Bi2Sb2Te3Se3, sheet by LAK (remark: doubtful: it includes the strain energy of another functional's geometry) => ΔE_mix vs. isostructural 2D BiSbTe₃ and 2D BiSbSe₃ 15.00 meV per atom
ordered BiSbTe₀.₅Se₂.₅, nanosheet by DFT-HSE06 (remark: doubtful: it includes the strain energy of another functional's geometry) => ΔE_mix vs. isostructural 2D BiSbTe₃ and 2D BiSbSe₃ 20.14 meV per atom